When HfH2 on c-BN(110) is calculated with r2SCAN with HSE06 band edges (remark: this method failed its lab check), the electron barrier height is 3.33 eV and the hole barrier height is 2.45 eV. We ran HSE06 with spin–orbit coupling on the Hg₀.₂₅Cd₀.₅Mg₀.₂₅S₀.₅Se₀.₃₇₅Te₀.₁₂₅/Hg₀.₆₈₇₅Zn₀.₂₅Cd₀.₀₆₂₅Se interface, pseudomorphic on ZnTe(001) and found that its conduction band offset ΔEc (positive if lower in Hg₀.₂₅Cd₀.₅Mg₀.₂₅S₀.₅Se₀.₃₇₅Te₀.₁₂₅) is -0.726 eV, its valence band offset ΔEv (positive if lower in Hg₀.₆₈₇₅Zn₀.₂₅Cd₀.₀₆₂₅Se) is -0.313 eV, its calculated bandgap of Hg₀.₂₅Cd₀.₅Mg₀.₂₅S₀.₅Se₀.₃₇₅Te₀.₁₂₅ is 1.359 eV and its calculated bandgap of Hg₀.₆₈₇₅Zn₀.₂₅Cd₀.₀₆₂₅Se is 0.320 eV. We ran r²SCAN on erbium/gallium antimonide (110) and found that its energy per unit interface area is -2.46 J/m2. We ran r2SCAN+rVV10 on a film of zirconium (0001) on Sr-terminated orthorhombic perovskite-structured strontium zirconate (010) (remark: this method failed a lab check: a work of adhesion's change between two substrates) and found that its separation work is 1.57 J/m2, its Wad (capped at 2γ_metal) is 1.57 J/m2 and its contact angle is 101 deg. When Re3Ni on amorphous HfO2 is calculated with r²SCAN (remark: a learned potential made the glass; this method failed a lab check: effective work function on HfO₂), the effective work function is 4.188 eV. When a film of thallium (0001) on zinc blende-structured boron arsenide (110) is calculated with r2SCAN+rVV10, the interfacial distance is 2.44 Å. When GaS on HfSSe is calculated with r2SCAN+rVV10 with HSE06 band edges, the conduction band offset ΔEc (positive if lower in HfSSe) is 1.251 eV. When a film of aluminum (001) on Mg-terminated cubic perovskite-structured potassium magnesium fluoride (001) is calculated with r2SCAN+rVV10, the interfacial distance is 2.37 Å. We ran r2SCAN with HSE06 band edges on iridium oxide/indium arsenide (001) (remark: this method failed a lab check: a barrier's change between two contacts on one III–V crystal; this method failed a lab check: a barrier's change between two nitrides or other such compounds on Si or Ge) and found that its electron barrier height is -0.22 eV and its hole barrier height is 0.47 eV. When Hf2Au on F-terminated diamond(001) is calculated with r²SCAN, the energy per unit interface area is -3.06 J/m2. When rhodium germanide/3C-SiC (110) is calculated with r²SCAN, the energy per unit interface area is 1.81 J/m2. We ran r2SCAN+rVV10 on P-3m1 Sc2C(01-11) on F-43m SiGe(110) (remark: this method failed a lab check: work of separation) and found that its ideal work of separation (W_sep) is 2.42 J/m2.